the CH3N(CH2)CH2* → CH3N(CH)CH2* + H* step on a Ni2Al3(10-11) slab was studied in non-spin-polarized r2SCAN+rVV10//rev-vdW-DF2 in VASP (remark: the same calculation in rev-vdW-DF2 missed its lab check; these minima needn't be the lowest), where its forward Eb with the local minimum just ahead of the TS on the path as initial state equals 0.372 eV and its intrinsic reverse barrier from the local minimum adjoining the transition state on the product side equals 0.202 eV.
the reaction HfH(NH2)(Cp)* → HfH(Cp)* + NH2* on HfN(100) was studied in non-spin-polarized r2SCAN+rVV10//rev-vdW-DF2 in VASP (remark: the same calculation in rev-vdW-DF2 missed its lab check; these minima needn't be the lowest), where its forward Eb with the local minimum just ahead of the TS on the path as initial state equals 1.312 eV and its intrinsic reverse barrier from the local minimum adjoining the transition state on the product side equals 0.391 eV.
Within non-spin-polarized r2SCAN+rVV10//rev-vdW-DF2 in VASP, the cleavage of Al(CH2CHCH2)(C2H5) adsorbed on NiAl(100) into Al(CH2CHCH2) and C2H5 surface species (remark: the same calculation in rev-vdW-DF2 missed its lab check; these minima needn't be the lowest) is found to have a forward Eb with the local minimum just ahead of the TS on the path as initial state of 0.123 eV and an intrinsic reverse barrier from the local minimum adjoining the transition state on the product side of 0.926 eV.
the reaction CH2NC(CH3)NCH* → CHNC(CH3)NCH* + H* on RuAl(110) was studied in non-spin-polarized r2SCAN+rVV10//rev-vdW-DF2 in VASP (remark: the same calculation in rev-vdW-DF2 missed its lab check; these minima needn't be the lowest), where its forward Eb with the local minimum just ahead of the TS on the path as initial state equals 0.128 eV and its intrinsic reverse barrier from the local minimum adjoining the transition state on the product side equals 0.658 eV.